SnHf3Cd4O12 (P-1), uniaxial strain ∥ [001]: +1.5% by r²SCAN -> longest O–X distance (X = first-shell neighbor) 2.400 Å, mean transverse normal strain -0.380 %
PtLa4O8 (Cmmm), external pressure of 6 GPa by HSE -> longest O–X distance (X = first-shell neighbor) 2.188 Å, relative volume change -4.244 %
CuS2O7 (P-1), external pressure of 9 GPa by r²SCAN -> longest O–X distance (X = first-shell neighbor) 1.636 Å, relative volume change -16.63 %
CuSrO2 (Cmcm), uniaxial strain ∥ [010]: -2% by r²SCAN -> longest O–X distance (X = first-shell neighbor) 1.955 Å, mean transverse normal strain 0.798 %
NbBiO4 (Cmc2_1), (001) in-plane biaxial strain of +0.75% by HSE -> longest O–X distance (X = first-shell neighbor) 2.328 Å, out-of-plane strain ε⊥ for the (001) orientation -0.556 %
PtSi2O4 (P2_1/c), uniaxial strain ∥ [100]: -3% by r2SCAN+rVV10 -> longest O–X distance (X = first-shell neighbor) 2.198 Å, mean transverse normal strain 0.964 %
Gd3RuO7 (Cmcm) by GGA-PBEsol -> longest O–X distance (X = first-shell neighbor) 2.318 Å
alpha-Ga4GeO8, uniaxial strain ∥ [010]: -1.5% by r²SCAN -> longest O–X distance (X = first-shell neighbor) 2.101 Å, mean transverse normal strain 0.487 %
ordered Hf0.25Zr0.5Ti0.25O2 (C222), (010) in-plane biaxial strain of +1.5% by GGA-PBEsol -> longest O–X distance (X = first-shell neighbor) 2.149 Å, out-of-plane strain ε⊥ for the (010) orientation -1.916 %
Bi2TeO6 (Aea2) by r²SCAN -> longest O–X distance (X = first-shell neighbor) 2.400 Å
C3H20N4O10 (Fmm2), external pressure of 2 GPa by r2SCAN+D3(BJ) -> longest O–X distance (X = first-shell neighbor) 1.286 Å, relative volume change -5.795 %
C2N4O4Te3 (C2/c), uniaxial strain ∥ [010]: +2.4% by HSE06+D3 -> longest O–X distance (X = first-shell neighbor) 1.241 Å, mean transverse normal strain -0.117 %